Calculated properties

compound  case  method  remark  intensity-weighted band centre (harmonic) [cm-1]  harmonic wavenumber after deuteration (H → D) [cm-1]
a-SiO<sub>2</sub> with 4.1 surface OH sites per nm²  band of the Si-O stretch of OH bonded to Si (3 modes per cell) at the reacting site before the step O-H* + O-Hf(OH)3* → (O)2Hf(OH)2* + H2O (earlier: HfCl4 binds at O-H and loses Cl as HCl, then H2O replaces the grafted group's Cl with OH, releasing HCl (three times)), 1.5 nm² per periodic cell  r2SCAN+rVV10  such values missed their lab check in r2SCAN+rVV10; one small patch, and a learned potential made the glass  973  986